Computed values

Calculations on Cu on In's site with added H near the interface of amorphous HfO2 on amorphous In2O3 (3.2 Å into the amorphous In2O3 from interface 1) with TASK (remark: one site in one model; a metastable level in HSE06; the glass itself may hold the carrier; includes a wider rearrangement of the stack; involves a charge at which the stack's own anions bond to each other; its depth differs with its charge; not checked against measurements) yield a +3/+2 CTL referenced to the VBM of amorphous In2O3 of 1.31 eV.